Calculations on Cs4NaAg3F12 (space group I4/mmm) with HSE06 yield a calculated band gap of 1.6 eV. With r²SCAN, we obtain for monoclinic Ca1 F6 Ge2 (space group C2/c, no. 15) an energy above hull of 62 meV/atom, a cohesive energy of 4.55 eV/atom and a density of 2.78 g/cm³.